{"compound": "BaNi5Sb3", "space_group": "#63", "method": "r²SCAN", "formation energy [eV/atom]": -0.4}
{"compound": "CoLiNbO4", "space_group": "#36", "method": "r2SCAN+U", "formation energy [eV/atom]": -2.4}
{"compound": "Cl4MnTi", "space_group": "#15", "method": "r2SCAN+U", "formation energy [eV/atom]": -1.7}
{"compound": "Ca3MoO5", "space_group": "#1", "method": "r2SCAN+U", "formation energy [eV/atom]": -2.8}